DFT results

compound  symmetry  functional  resistivity × MFP, worst axis [×10⁻¹⁶ Ω m²]  spin polarization P of the electric current [%]
WFeRh2  I4/mmm  r²SCAN  8.79  -7